compound & symmetry & case & method & remark & result \\
\hline
amorphous 2:1:1 indium-gallium-zinc oxide & - & O atom (bonded to 3 In at 2.08 to 2.12 Å), melt-quench model no. 5, without defects & HSE06 on r2SCAN geometries & such values missed their lab check; a learned potential made the glass & C_Q(¹⁷O) 5.75 MHz \\
isolated neutral Cs–Ta atom pair & - & lowest-energy electronic solution found, head-on encounter, energy as E$_{CM}$ & scalar-relativistic Hartree-Fock & not checked against measurements; lacks spin-orbit coupling, which matters here & distance of closest approach at 1 eV 2.672 Å; distance of closest approach at 3 eV 2.288 Å; distance of closest approach at 10 eV 1.944 Å; distance of closest approach at 30 eV 1.634 Å; distance of closest approach at 100 eV 1.304 Å \\
H* + SiCl* → Si* + HCl* on Cu(111) & - & - & harmonic transition-state theory on RPBE//rev-vdW-DF2 & only an estimate, as no saddle converged & log10 of the forward rate constant in s⁻¹ at 200 °C, per site at unit coverages -3.7; log10 of the forward rate constant in s⁻¹ at 300 °C, per site at unit coverages -0.7; log10 of the forward rate constant in s⁻¹ at 400 °C, per site at unit coverages 1.4; log10 of the site-normalized backward rate constant in s⁻¹ at unit coverages, 300 °C 9.4 \\
bixbyite In2O3 & Ia-3 & vacancy of In, charge 0, spin 1/2, on the In site with 6 O at a mean 2.19 Å, about C2 symmetry, nucleus: In with 5 O at 2.05 to 2.21 Å, 3.16 Å from the atom with the most spin, mean of 2 alike & r2SCAN on HSE06 geometries & - & spin density integrated over the atom's Voronoi cell 0.000 electrons \\
amorphous 10:1:1 indium-gallium-zinc oxide & - & O atom (bonded to 2 In and 1 Ga; 3.23 Å from the defect) at an O vacancy (charge 0; the missing O was bonded to 2 In and 1 Ga; nearest metals Ga at 1.8 Å, In at 2.1 Å, In at 2.6 Å, In at 3.1 Å and In at 3.2 Å) & DFT (r2SCAN) & such values missed their lab check; a learned potential made the glass; it may ionize in a larger cell & C_Q(¹⁷O) 4.40 MHz; asymmetry parameter of the nuclear quadrupole interaction 0.26 \\
the gas-phase dissociative ionization e⁻ + GaMeBr2 → GaMeBr + Br⁺ + 2 e⁻ & - & - & ωB97M-V//ωB97X-D3(BJ) & not checked against measurements & 0 K thermochemical threshold energy 15.40 eV \\
reaction Co(iPr-amd)2* → Co(CH3CH(CH3)NC(CH3)NC(CH3)CH3)(iPr-amd)* + H* on Co/Si-terminated CoSi(100) & - & iPr-amd: N,N'-diisopropylacetamidinate & rev-vdW-DF2 & this method missed its lab check; close to its periodic image, so may depend on the cell's size & forward barrier E$_{a}$,fwd, referenced to the adsorbed reactant 0.78 eV \\
wurtzite zinc(II) oxide & - & Cr interstitial migration, path: the lowest for long-range travel within one plane, charge +3 & DFT-PBEsol & the supercell may bias an open shell's anisotropy; not checked against measurements & minimum eigenvalue of ΔP$_{ij}$ = P$_{ij}$(saddle) − ⟨P$_{ij}$(ground state)⟩, averaged over orientations, P being the elastic dipole tensor (positive for expansion) 3.8 eV; ΔP$_{2}$ (ΔP$_{1}$ ≤ ΔP$_{2}$ ≤ ΔP$_{3}$), principal values of the saddle-point elastic dipole minus the orientation-averaged ground-state dipole, positive = expansive 7.7 eV; max. principal value of the migration dipole tensor, transition state minus orientational average of the ground state (> 0 for expansion) 10.4 eV \\
diamond-cubic germanium & Fd-3m & substitutional Pt impurity (Pt$_{\mathrm{Ge}}$), net spin moment: 0 μB for charge 0, 1 μB for charge -1 & DFT (r2SCAN) & the spin is unsure; such values missed their lab check & Franck–Condon relaxation energy in charge state 0 after a vertical transition from charge state -1 0.05 eV; S$_{HR}$ in charge state 0, from the geometry of charge state -1 6.0; effective mode energy in charge state 0, one-dimensional 0/-1 configuration coordinate 8 meV; Franck–Condon relaxation energy in charge state -1 after a vertical transition from charge state 0 0.04 eV; S$_{HR}$ in charge state -1, from the geometry of charge state 0 6.4; effective mode energy in charge state -1, one-dimensional 0/-1 configuration coordinate 6 meV \\
tetragonal (P42/nmc) Hf0.5Zr0.5O2 with Nb on 6.25% of the cation sites and N on 3.12% of the anion sites & - & stress-free, one quasi-random Hf15Zr15Nb2O62N2 cell & DFT-PBEsol & the same calculation in r2SCAN+rVV10 missed its lab check & ΔE relative to the polar Pca2_1 phase 44.6 meV per formula unit \\
gaseous Fe(CO)3⁻ & - & doublet, anion of: tricarbonyliron & PBE0-D3(BJ)//ωB97X-D3(BJ) & a ground state's spin is unsure & electronic energy difference E(quartet) − E(doublet) 0.31 eV \\
S→Al substitution (S in place of Al) at the Σ3 (112)[1-10] symmetric tilt GB in CsCl-structure RhAl & - & solute concentration at the boundary of 1 atom/0.87 nm² & DFT (r2SCAN) & not checked against measurements & E$_{seg}$,min (from a substitutional site in bulk RhAl, negative if bound) -1.37 eV \\
β-Ga$_{2}$O$_{3}$ (space group C2/m) doped with 3.2×10²¹ cm⁻³ Ta (8.33% substitution on the Ga sublattice) & - & charge-neutral periodic doping, site bonded to 6 oxygen atoms, cell fixed to the undoped r2SCAN lattice, no spin-orbit interaction & LAK on r2SCAN geometries & the same calculation in HSE06 missed its lab check; dopant states pin the Fermi level, so the carrier count is an estimate & optical band gap widening of the undoped host with the same number of electrons in the rigid-band model 1.498 eV; rigid-band electron optical effective mass of the undoped host at equal carrier density 0.513 mₑ; unscreened intraband plasma energy ħω_p of the dopant-free host with the Fermi level rigidly shifted to the same electron density 2.30 eV \\
SnO2 (P42/mnm) with Br on 3.12% of the O sites (1.7×10²¹ cm⁻³) & - & periodic array of neutral dopants, at the undoped r2SCAN lattice, site symmetry m, no spin-orbit coupling & HSE06 on r2SCAN geometries & not checked against measurements; another form is close in energy, and other methods may prefer it & band velocity at the Fermi surface normalized to the undoped band's (corrected for the dopant array's band folding) 0.99; spectral weight of the band crossing E$_{F}$ after unfolding 94 %; Br-projected weight of the band at E$_{F}$ 2.2 %; fraction of the band on the replaced host atom prior to doping, at the Fermi surface 1.5 % \\
H guest atoms at the symmetric (10-12)[1-210] tilt boundary of hcp Ru & - & interstitial impurity, 2.92 impurity atoms per nm² & r2SCAN + Landauer transport & this method missed its lab check on pure metals' clean boundaries; may not be converged & ΔRA relative to the clean boundary -0.001 fΩ m²; areal resistance 0.542 fΩ m²; average reflection probability R 48.5 %; Landauer conductance per unit area 0.8946 ×10¹⁵ S/m² \\
Al(CH3CH(CH2)CH3)2(EtCp) adsorbed on Al/Ni-terminated NiAl(110) & - & - & r2SCAN+rVV10//rev-vdW-DF2 & the same calculation in rev-vdW-DF2 missed its lab check; some starts fell apart, so it may be short-lived & adsorption energy, with more negative values meaning stronger binding -1.29 eV; formation energy relative to Al(s), CH$_{4}$(g) and H$_{2}$(g) 12.26 eV \\
gaseous Ru(allyl)Br & - & name: (allyl)bromoruthenium & ωB97M-V without VV10//ωB97X-D3(BJ) & - & magnitude of the dipole moment 4.92 D \\
amorphous SiO2 with 4.1 OH per nm² & - & reaction O-H* + SiCl4 → O-SiCl3* + HCl (first ligand exchange), 1.45 nm² cell & r2SCAN+rVV10 & one patch of a glass that a learned potential made & TS distance between the H and Cl atoms that become bonded 2.40 Å; TS distance between the Si and O atoms that become bonded 1.90 Å; TS distance between the H and O atoms that become bonded 1.44 Å; R(O-H) in the transition-state geometry, shorter of the two bonds broken 0.98 Å; TS bond length of the longer of the two O–H bonds that are cleaved 1.05 Å; TS bond length of the Si–Cl bond that is cleaved 2.26 Å \\
gas-phase dissociative ionization e⁻ + InMe2(NH2) → InMe(NH2) + CH3⁺ + 2 e⁻ & - & - & PBE0-D3(BJ)//ωB97X-D3(BJ) & not checked against measurements & 0 K thermochemical threshold energy 12.62 eV \\
InGaZnO$_{4}$ (amorphous) & - & O atom (neighbours Ga at 1.96 Å (which has 5 O), Zn at 1.97 Å (4 O), In at 2.11 Å (6 O), In at 2.23 Å (6 O)), undefected host, quenched structure no. 2, broadening width 1 eV, energies corrected to reproduce the experimental peak in ZnO & r2SCAN with a full core hole & not checked against measurements; a learned potential made the glass & peak absorption cross section at the oxygen K edge (1st peak out of 2) 1.21 Mb; cross section at the 2nd of 2 maxima in the O K-edge NEXAFS 0.78 Mb \\
reaction ring-C6* → chain-C6* on Al/Ir-terminated IrAl(110) & - & chain-C6: a chain of bare carbon atoms, ring-C6: a ring of bare carbon atoms & harmonic transition-state theory on r2SCAN+rVV10//rev-vdW-DF2 & the same calculation in rev-vdW-DF2 missed its lab check on barriers & log10 k$_{f}$(200 °C) in s⁻¹ 7.6; log10 k$_{f}$(300 °C) in s⁻¹ 8.6; log10 k$_{f}$(400 °C) in s⁻¹ 9.3; log10(k$_{rev}$/s⁻¹) at 300 °C -2.5 \\
added Zn atom in a-TaN & - & relaxation started from the biggest holes in the network, averaged over sites & DFT (r2SCAN) & a learned potential made the glass & net atomic charge of Zn at its resting site from Bader analysis 0.37 e; volume assigned to zinc at rest by Bader partitioning of the charge density 12.7 Å3; local magnetic moment of Zn in the relaxed position 0.0 Bohr magnetons; distance from Zn to its nearest neighbor at rest 2.05 Å \\
gaseous Co(OH)2⁻ & - & triplet, anion of: dihydroxocobalt & ωB97X-D3(BJ) & - & Hirshfeld partial charge on cobalt -0.15 e; Hirshfeld q(OH) per ligand -0.43 e; Hirshfeld spin population on the Co atom 1.92; Hirshfeld spin population on each OH ligand 0.04 \\
third intermediate in the aqueous oxidation of the Ge-Ge bond of GeF3-GeH3 (a cluster model of germanium) by HO2⁻ & - & 3 further explicit waters, etchant at 1 mol/L, multistep oxidation; at this point: adduct & B3LYP-D4/C-PCM & - & Ge–Ge_LG distance (LG: leaving group) 2.433 Å; Ge–O distance to the incoming group 1.810 Å; ∠(new bond, bond to LG) 125 ° \\
TMSCl on clean MgO(100) & - & molecular adsorbate, areal density 0.71 nm⁻² & HSE06-D3//r2SCAN+rVV10 & not checked against measurements; at best metastable, as a reacted form is lower in r2SCAN+rVV10 & E$_{ad}$ (negative values indicate attraction to the surface) -0.74 eV \\
Langmuir–Hinshelwood step Zn(C$_{2}$H$_{5}$)$_{2}$* + IrCl(CO)$_{3}$* → Zn(C$_{2}$H$_{5}$)$_{2}$Cl* + Ir(CO)$_{3}$* on Ir(111) & - & - & RPBE//rev-vdW-DF2 & a reactant or product has no intact minimum; further bonds break past the saddle & E$_{TS}$ − E$_{IS}$, with the reactants adsorbed separately as the initial state 0.09 eV \\
bare (110) face of molybdenum & - & reaction HfCl4 → HfCl3* + Cl* at a full inhibitor layer of (dimethylamino)trimethylsilane (bound by SiMe3(NMe2) → SiC5H14N* + ½ H2; 2.0 per nm²), surface cell area 1.54 nm², p = 10 Pa & transition-state theory on rev-vdW-DF2//r2SCAN+rVV10 & not checked against measurements; from a constrained structure, not a true saddle; other bonds change too; the inhibitors move aside, over an unknown barrier; the rate leaves out the wait in a deeper state, so may be far too fast; the top may be a constrained point on the way into the layer; with estimated vibrations & log10(net TOF / s⁻¹) at 150 °C, without competing reactions -0.7; log10(net TOF / s⁻¹) at 250 °C, without competing reactions -0.7; log10(net TOF / s⁻¹) at 350 °C, without competing reactions -1.4 \\
amorphous Ga-Zn oxide (Ga:Zn = 1:5) & - & O atom (bonded to 4 Zn; 3.08 Å from the defect) at interstitial H (charge -1; as H on metal; nearest metals Zn at 1.6 Å, Zn at 1.8 Å, Zn at 1.9 Å, Zn at 3.3 Å and Zn at 3.4 Å) & HSE06 on r2SCAN geometries & such values missed their lab check; a learned potential made the glass; usually not the lowest form at this charge & C_Q(¹⁷O) 1.56 MHz \\
epitaxial Al$_{0.25}$Ga$_{0.75}$N on GaN(0001) with no misfit strain relaxation & - & N atom (bonded to 1 Al at 1.90 Å and 3 Ga at 1.95 Å; 0.9 Å into the GaN from the interface at the N face (000-1) of GaN) in a stack & PBEsol ΔSCF on HSE06 geometries & atoms' shifts narrowly missed their lab check; one small model of the interface; the alloy is an ordered stand-in & ΔBE(N 1s) vs. the GaN interior mean -0.12 eV; initial-state shift ΔE$_{B}$ of the N 1s level relative to its mean in the interior of the GaN -0.25 eV; final-state part of the N 1s CLS (vs. GaN interior mean) 0.13 eV \\
amorphous In-Ga oxide (In:Ga = 1:1) & - & Ga atom (bonded to 5 O; 3.17 Å from the defect) at an O vacancy holding two H (charge +2; as one H on metal and a hydroxyl; the missing O was bonded to 1 In and 2 Ga; nearest metals In at 2.0 Å, Ga at 2.2 Å, Ga at 2.2 Å, Ga at 3.2 Å and In at 3.3 Å) & DFT (r2SCAN) & such values missed their lab check; a learned potential made the glass; the structure isn't a minimum in HSE06 & ⁷¹Ga quadrupolar coupling constant C_Q 20.1 MHz; asymmetry parameter of the nuclear quadrupole interaction 0.86 \\
Ti_Co substitutional defect at the Σ11 (113) symmetric [1-10]-tilt grain boundary in fluorite CoSi$_{2}$ & - & solute concentration at the boundary of 1 atom/0.94 nm² & RPBE & not checked against measurements; the solute relaxes over 1 Å off that site & E$_{seg}$,min (from a substitutional site in bulk CoSi$_{2}$, negative if bound) -1.22 eV \\
amorphous 1:3:2 indium-gallium-zinc oxide & - & O atom (bonded to 1 In, 1 Ga and 1 Zn; 2.87 Å from the defect) at interstitial H (charge -1; as a hydroxyl; nearest metals Ga at 2.4 Å, Zn at 2.6 Å, In at 2.9 Å, Zn at 3.0 Å and Zn at 3.0 Å) & DFT (r2SCAN) & such values missed their lab check; a learned potential made the glass; metals trap two of the electrons, and in HSE06 such forms are almost never as stable as charge +1; includes a lasting rearrangement of the glass & C_Q(¹⁷O) 2.62 MHz; asymmetry parameter of the nuclear quadrupole interaction 0.82 \\